DFT results

gas-phase reaction MoOCl4 + HOSiH2OSiH2OH → MoO(OSiH2OSiH2OH)Cl3 + HCl, second reactant: a molecular model of a pair of neighbouring silanols; surface modeled: silica by transition-state theory with Eckart tunneling on PBE0-D3(BJ)//ωB97X-D3(BJ) (remark: not checked against measurements; a proton relay through the neighboring OH wasn't searched, and can be far lower) → log₁₀ of the rate coefficient in cm³ molecule⁻¹ s⁻¹ at 100 °C in the high-pressure limit -16.0, log₁₀ of the rate coefficient in cm³ molecule⁻¹ s⁻¹ at 200 °C in the high-pressure limit -16.0, log₁₀ of the rate coefficient in cm³ molecule⁻¹ s⁻¹ at 300 °C in the high-pressure limit -16.0, log₁₀ of the rate coefficient in cm³ molecule⁻¹ s⁻¹ at 400 °C in the high-pressure limit -16.0
HBr adsorbed on W(110)-(2×1)-O with 0.5 ML O in threefold hollows, 0.88 intact molecules per nm² by rev-vdW-DF2 (remark: not checked against measurements; at best metastable, as a reacted form is lower in r2SCAN+rVV10) → E_slab+ads − E_slab − E_ads,free -0.33 eV
amorphous In-Ga-Zn-O (In:Ga:Zn = 1:3:2), O atom (bonded to 1 In, 2 Ga and 1 Zn; 3.43 Å from the defect) at interstitial H (charge +1; as a hydroxyl; nearest metals Ga at 2.4 Å, Ga at 2.5 Å, Ga at 2.5 Å, Ga at 2.7 Å and In at 3.2 Å) by HSE06 on r²SCAN geometries (remark: such values missed their lab check; a learned potential made the glass; the sign means little, as η is near 1) → ¹⁷O quadrupole coupling constant (C_Q) -3.46 MHz
isolated neutral Ne–Xe atom pair, for the lowest-energy unrestricted determinant found by scalar-relativistic r²SCAN → S² expectation value at an internuclear distance of 3 Å 0.00, S² expectation value at an internuclear distance of 3.25 Å 0.00